{"formula": "RuH2(PF3)4 on the mixed aluminum/ruthenium-terminated RuAl (110) surface", "xc": "rev-vdW-DF2", "remark": "a pose with a barely broken bond is lower; some starts fell apart, so it may be short-lived", "nearest-neighbor distance from adsorbate Ru to surface Ru [Å]": 3.06, "minimum adsorbate–surface H–Ru distance [Å]": 1.79, "longest Ru–P bond in the adsorbed species [Å]": 2.26, "longest F–P bond in the adsorbed species [Å]": 1.58, "longest Ru–H bond in the adsorbed species [Å]": 1.89}
{"formula": "RuCl4 adsorbed on Ru/Si-terminated CsCl-type RuSi(110) precovered with 16.5 Ru per nm²", "case": "0.97 nm² cell", "xc": "rev-vdW-DF2", "remark": "the program warned about an electronic state; an adsorbed state may be short-lived; it may split as it lands", "nearest-neighbor distance from adsorbate Ru to surface Ru [Å]": 2.64, "minimum adsorbate–surface Cl–Ru distance [Å]": 2.36, "longest Ru–Cl bond in the adsorbed species [Å]": 2.53}